DFT results

Compound; Case; Theory; Remark; Quadrupole coupling C_Q of ⁷¹Ga [MHz]
amorphous InGaZnO4 (cooled at 3 K/ps); Ga atom (bonded to 4 O at 1.81 to 1.88 Å), defect-free, quenched sample 2; r²SCAN with semicore states; "such values missed their lab check; a learned potential made the glass"; 20.0
Ga₂O₃ in the amorphous phase; "Ga atom (bonded to 6 O; to 5 O without the defect; 3.97 Å from the defect) at an O vacancy (charge 0; the missing O was bonded to 3 Ga; nearest metals Ga at 1.7 Å, Ga at 1.9 Å, Ga at 3.1 Å, Ga at 3.2 Å and Ga at 3.7 Å)"; LAK on r²SCAN geometries; "such values missed their lab check; a learned potential made the glass; includes a lasting rearrangement of the glass"; 13.0
a-In–Ga–Zn–O with cation ratio In:Ga:Zn = 1:4:1; "Ga atom (bonded to 5 O; 2.34 Å from the defect) at an O vacancy holding one H (charge +1; as H on metal; the missing O was bonded to 3 Ga; nearest metals Ga at 1.8 Å, Ga at 2.3 Å, Ga at 2.8 Å, Ga at 3.0 Å and Ga at 3.1 Å)"; LAK on r²SCAN geometries; "such values missed their lab check; a learned potential made the glass"; 22.5
amorphous In-Ga oxide (In:Ga = 1:2); "Ga atom (bonded to 4 O; 4.00 Å from the defect) at an O vacancy holding two H (charge 0; as two H on metals; the missing O was bonded to 4 Ga; nearest metals Ga at 1.6 Å, Ga at 2.1 Å, Ga at 2.3 Å, Ga at 2.3 Å and Ga at 3.2 Å)"; HSE06 on r²SCAN geometries; "such values missed their lab check; a learned potential made the glass; the sign means little, as η is near 1"; -14.9
amorphous In-Ga-Zn oxide (In:Ga:Zn = 4:2:3); Ga atom (bonded to 4 O at 1.82 to 1.89 Å), defect-free, quenched sample 4; HSE06 on r²SCAN geometries; "such values missed their lab check; a learned potential made the glass"; 10.6
a-In–Ga–Zn–O with cation ratio In:Ga:Zn = 1:3:2; Ga atom (bonded to 4 O at 1.81 to 1.92 Å), quenched structure 1, no defects; LAK on r²SCAN geometries; "such values missed their lab check; a learned potential made the glass"; -14.5
amorphous In-Ga oxide (In:Ga = 1:1); Ga atom (bonded to 4 O at 1.81 to 1.87 Å), defect-free, quenched sample 1; HSE06 on r²SCAN geometries; "such values missed their lab check; a learned potential made the glass"; 12.9